Simulation summary

Q: What does r²SCAN give for MnCuLiSe2(11-20) (P3m1)?
A: The surface energy σ is 0.53 J m-2.

Task: estimate the r²SCAN+DMFT at 600 K with a fixed double counting, paramagnetic result for Mn7VC (P4/mmm) (double counting: fixed, bands: r2scan, kelvin: 600).
Answer: E_g (DMFT, paramagnetic) 0.0 eV, largest long-time local moment (z component, paramagnetic DMFT) 3.31 Bohr magnetons and max. local √⟨m_z²⟩ (DMFT) 3.54 Bohr magnetons